First-principles data

Calculations on an O atom (neighbours Zn at 1.83 Å (which has 3 O), Zn at 1.94 Å (4 O), In at 2.03 Å (5 O)) in a-InGaZnO<sub>4</sub> at a low density of 4.75 g/cm³ (pristine, quenched model 2, 1 eV broadening, energies calibrated against the measured ZnO peak) with r2SCAN with a full core hole (remark: such values missed their lab check; a learned potential made the glass) yield an O K-edge absorption onset at a cross section of 0.25 Mb of 531.41 eV, an O K-edge XAS centroid (528–548 eV) of 538.54 eV, an O K-edge XANES peak energy (peak 1 of 2) of 533.7 eV and an O K-edge absorption peak energy (2nd of 2 peaks) of 537.2 eV.
With r2SCAN with half a core hole, we obtain for an O atom (neighbours Ga at 1.85 Å (which has 4 O), In at 2.19 Å (6 O), In at 2.28 Å (6 O), In at 2.36 Å (6 O)) in non-crystalline In–Ga–Zn oxide with [In]:[Ga]:[Zn] = 3:1:2 (pristine, quenched model 3, 1 eV broadening, energies calibrated against the measured ZnO peak) (remark: such values missed their lab check; a learned potential made the glass) an O K-edge absorption onset at a cross section of 0.25 Mb of 531.94 eV, an O K-edge XAS centroid (528–548 eV) of 538.65 eV, an O K-edge XANES peak energy (peak 1 of 4) of 534.0 eV, an O K-edge absorption peak energy (2nd of 4 peaks) of 537.2 eV, a hν at O K-edge XAS peak 3 of 4 of 540.3 eV and a photon energy of the 4th of 4 absorption maxima at the oxygen K edge of 547.1 eV.
With r2SCAN with a full core hole, we obtain for an O atom (of a hydroxyl; neighbours Ga at 1.99 Å (which has 4 O), Zn at 2.03 Å (4 O), Zn at 2.15 Å (4 O); H at 0.969 Å; 0.97 Å from the defect) at interstitial H (charge +1; as a hydroxyl; nearest metals Ga at 2.4 Å, Zn at 2.4 Å, Zn at 2.6 Å, Ga at 3.2 Å and Zn at 3.4 Å) in non-crystalline In–Ga–Zn oxide with [In]:[Ga]:[Zn] = 1:3:6 (broadened by 1 eV, energy scale aligned to the experimental peak of ZnO) (remark: such values missed their lab check; a learned potential made the glass) an O K-edge absorption onset at a cross section of 0.25 Mb of 533.89 eV, an O K-edge XAS centroid (528–548 eV) of 539.41 eV, an O K-edge XANES peak energy (peak 1 of 3) of 535.7 eV, an O K-edge absorption peak energy (2nd of 3 peaks) of 539.3 eV and a hν at O K-edge XAS peak 3 of 3 of 544.1 eV.
With LAK with a full core hole on r2SCAN geometries, we obtain for an O atom (neighbours Ga at 1.87 Å (which has 4 O), Ga at 1.91 Å (4 O), Ga at 1.93 Å (5 O); 2.3 Å from the defect) at an O vacancy (charge +2; the missing O was bonded to 3 Ga; nearest metals Ga at 2.0 Å, Ga at 2.1 Å, Ga at 2.7 Å, Ga at 3.0 Å and Ga at 3.0 Å) in amorphous form of Ga<sub>2</sub>O<sub>3</sub> (broadened by 1 eV, energy scale aligned to the experimental peak of ZnO) (remark: such values missed their lab check; a learned potential made the glass) an O K-edge absorption onset at a cross section of 0.25 Mb of 532.96 eV, an O K-edge XAS centroid (528–548 eV) of 538.64 eV, an O K-edge XANES peak energy (peak 1 of 3) of 534.2 eV, an O K-edge absorption peak energy (2nd of 3 peaks) of 537.2 eV and a hν at O K-edge XAS peak 3 of 3 of 544.1 eV.
With r2SCAN with a full core hole, we obtain for an O atom (neighbours In at 2.08 Å (which has 4 O), In at 2.09 Å (5 O), In at 2.63 Å (6 O); 3.28 Å from the defect) at an O vacancy (charge 0; the missing O was bonded to 3 In and 1 Ga; nearest metals In at 1.9 Å, In at 2.2 Å, In at 2.5 Å, Ga at 3.1 Å and Ga at 3.5 Å) in a-In-Ga-O (cation ratio In:Ga = 3:1) (broadened by 1 eV, energy scale aligned to the experimental peak of ZnO) (remark: such values missed their lab check; a learned potential made the glass; it may ionize in a larger cell; includes a lasting rearrangement of the glass) an O K-edge absorption onset at a cross section of 0.25 Mb of 529.87 eV, an O K-edge XAS centroid (528–548 eV) of 537.98 eV, an O K-edge XANES peak energy (peak 1 of 2) of 533.0 eV and an O K-edge absorption peak energy (2nd of 2 peaks) of 537.5 eV.
Calculations on an O atom (neighbours Zn at 1.94 Å (which has 4 O), Zn at 1.98 Å (4 O), Zn at 2.01 Å (4 O), In at 2.28 Å (6 O)) in non-crystalline In–Ga–Zn oxide with [In]:[Ga]:[Zn] = 5:1:3 (defect-free melt-quenched model 2, after rearrangement to a lower-energy configuration, 1 eV broadening, energies calibrated against the measured peak of ZnO) with r2SCAN with a full core hole (remark: such values missed their lab check; a learned potential made the glass) yield an O K-edge absorption onset at a cross section of 0.25 Mb of 531.84 eV, an O K-edge XAS centroid (528–548 eV) of 538.49 eV, an O K-edge XANES peak energy (peak 1 of 3) of 534.6 eV, an O K-edge absorption peak energy (2nd of 3 peaks) of 536.9 eV and a hν at O K-edge XAS peak 3 of 3 of 542.9 eV.
Calculations on an O atom (neighbours Ga at 1.88 Å (which has 4 O), In at 2.05 Å (5 O), Zn at 2.18 Å (5 O), In at 2.22 Å (6 O)) in non-crystalline In–Ga–Zn oxide with [In]:[Ga]:[Zn] = 10:1:1 (pristine, quenched model 4, 1 eV broadening, energies calibrated against the measured ZnO peak) with LAK with a full core hole on r2SCAN geometries (remark: such values missed their lab check; a learned potential made the glass) yield an O K-edge absorption onset at a cross section of 0.25 Mb of 532.26 eV, an O K-edge XAS centroid (528–548 eV) of 538.62 eV and a position of the only O K-edge absorption peak of 535.5 eV.
Calculations on an O atom (neighbours In at 2.07 Å (which has 6 O), In at 2.10 Å (6 O), In at 2.17 Å (6 O)) in amorphous form of In<sub>2</sub>O<sub>3</sub> (pristine, quenched model 4, 1 eV broadening, energies calibrated against the measured ZnO peak) with r2SCAN with half a core hole (remark: such values missed their lab check; a learned potential made the glass) yield an O K-edge absorption onset at a cross section of 0.25 Mb of 531.13 eV, an O K-edge XAS centroid (528–548 eV) of 538.42 eV, an O K-edge XANES peak energy (peak 1 of 3) of 533.0 eV, an O K-edge absorption peak energy (2nd of 3 peaks) of 538.4 eV and a hν at O K-edge XAS peak 3 of 3 of 544.6 eV.
Calculations on an O atom (neighbours Ga at 1.82 Å (which has 4 O), Zn at 1.89 Å (4 O), Zn at 2.03 Å (4 O)) in non-crystalline In–Ga–Zn oxide with [In]:[Ga]:[Zn] = 1:1:2 (pristine, quenched model 3, 1 eV broadening, energies calibrated against the measured ZnO peak) with LAK with a full core hole on r2SCAN geometries (remark: such values missed their lab check; a learned potential made the glass) yield an O K-edge absorption onset at a cross section of 0.25 Mb of 532.29 eV, an O K-edge XAS centroid (528–548 eV) of 538.37 eV and a position of the only O K-edge absorption peak of 536.2 eV.
Calculations on an O atom (neighbours In at 2.05 Å (which has 5 O), In at 2.11 Å (6 O), Zn at 2.16 Å (5 O), In at 2.19 Å (6 O)) in amorphous In-Ga-Zn oxide (In:Ga:Zn = 4:1:1) (defect-free, quenched sample 3, 1 eV broadening, energy scale calibrated to ZnO's measured peak) with LAK with a full core hole on r2SCAN geometries (remark: such values missed their lab check; a learned potential made the glass) yield an O K-edge absorption onset at a cross section of 0.25 Mb of 531.54 eV, an O K-edge XAS centroid (528–548 eV) of 538.57 eV, an O K-edge XANES peak energy (peak 1 of 4) of 532.9 eV, an O K-edge absorption peak energy (2nd of 4 peaks) of 534.9 eV, a hν at O K-edge XAS peak 3 of 4 of 540.3 eV and a photon energy of the 4th of 4 absorption maxima at the oxygen K edge of 545.5 eV.
With r2SCAN with a full core hole, we obtain for an O atom (neighbours Zn at 1.97 Å (which has 4 O), Zn at 1.99 Å (4 O), Zn at 2.01 Å (5 O), Zn at 2.02 Å (4 O)) in amorphous In-Zn oxide (In:Zn = 1:3) (defect-free, quenched sample 3, 1 eV broadening, energy scale calibrated to ZnO's measured peak) (remark: such values missed their lab check; a learned potential made the glass) an O K-edge absorption onset at a cross section of 0.25 Mb of 531.55 eV, an O K-edge XAS centroid (528–548 eV) of 538.77 eV, an O K-edge XANES peak energy (peak 1 of 4) of 533.1 eV, an O K-edge absorption peak energy (2nd of 4 peaks) of 537.4 eV, a hν at O K-edge XAS peak 3 of 4 of 543.1 eV and a photon energy of the 4th of 4 absorption maxima at the oxygen K edge of 547.1 eV.
Calculations on an O atom (neighbours In at 2.10 Å (which has 6 O), In at 2.12 Å (6 O), In at 2.13 Å (6 O)) in non-crystalline In–Ga–Zn oxide with [In]:[Ga]:[Zn] = 4:2:3 (pristine, quenched model 1, 1 eV broadening, energies calibrated against the measured ZnO peak) with LAK with a full core hole on r2SCAN geometries (remark: such values missed their lab check; a learned potential made the glass) yield an O K-edge absorption onset at a cross section of 0.25 Mb of 531.49 eV, an O K-edge XAS centroid (528–548 eV) of 538.04 eV, an O K-edge XANES peak energy (peak 1 of 2) of 533.0 eV and an O K-edge absorption peak energy (2nd of 2 peaks) of 538.4 eV.